First-principles data

| Crystal | Symmetry | Theory | Enthalpy of formation [eV atom⁻¹] |
|---|---|---|---|
| Pb7S5Se2 | C2/m, No. 12 | DFT (r2SCAN) | -0.68 |